{"compound": "H2SO4-assisted Si-O hydrolysis step in aqueous etching of SiO2 (modeled by the Si(OSiH3)F2-OSiH3 cluster)", "system": "3 further explicit waters, etchant at 1 mol/L, its parts already together, associative path", "method": "PBE0-D3(BJ)/SMD//B3LYP-D4", "remark": "this method missed its lab check", "Gibbs energy of activation at 25 °C taken as the largest increase from the reactants or any preceding minimum [kJ mol⁻¹]": 64.4, "log10(k_Eyring/s⁻¹) per bond at 25 °C with 1 mol/L pre-associated etchant": 1.5}
{"compound": "interstitial O at the asymmetric 35.4° grain boundary (1 -4 1)/(-11 -4 5) (Σ27) in bcc Mo", "system": "site ranked 18 of 87 from the most stable by a learned potential, 0.79 solute atoms per nm²", "method": "DFT (PBEsol)", "remark": "not checked against measurements; the solute changed the boundary's structure", "E_seg relative to the most stable site in bulk Mo (negative if bound) [eV]": -2.29}
{"compound": "gaseous WCp(CO)", "system": "name: carbonyl(cyclopentadienyl)tungsten", "method": "PBE0-D3(BJ)//ωB97X-D3(BJ)", "remark": "a ground state's spin is unsure", "electronic energy of the S = 1/2 state with respect to the S = 5/2 state [eV]": 0.08, "electronic energy of the S = 3/2 state relative to the S = 5/2 state [eV]": 0.31}
{"compound": "In-Zn-O in the amorphous phase (In:Zn at. ratio 1:1)", "system": "O atom (bonded to 2 In and 1 Zn; 3.86 Å from the defect) at interstitial H (charge -1; as H on metal; nearest metals In at 1.8 Å, Zn at 1.9 Å, In at 2.5 Å, In at 2.8 Å and Zn at 2.8 Å)", "method": "DFT (r2SCAN)", "remark": "not checked against measurements; a learned potential made the glass; usually not the lowest form at this charge; without the cell's charged background, about 0.2 eV higher per unit of positive charge; with the core hole its sign may differ", "initial-state O 1s core-level binding energy shift relative to the O average in the defect-free film [eV]": -0.03, "initial-state ΔBE(O 1s) vs. the same atom without the defect [eV]": 0.07}